Ru2Si on Ge(110) by DFT (r2SCAN) => interfacial energy per unit area (γ_int) 0.430 J/m^2
NiGe contact to Ge (100) by DFT (r2SCAN) => interfacial energy per unit area (γ_int) 1.13 J/m^2
LaSi contact to InAlAs₂ (110) by DFT (r2SCAN) => interfacial energy per unit area (γ_int) -0.529 J/m^2
HfSi contact to InAs (110) by DFT (r2SCAN) => interfacial energy per unit area (γ_int) 0.838 J/m^2